Q: What does r2SCAN give for Si at the Σ13 (431)[-111] symmetric tilt grain boundary in fcc Cu (substituting for Cu, 1.02 solute atoms per nm²)?
A: The shortest silicon-copper distance is 2.25 Å, the net atomic charge of the Si solute from Bader analysis is 0.22 e and the change in grain boundary normal expansion with respect to the clean boundary is 0.01 Å.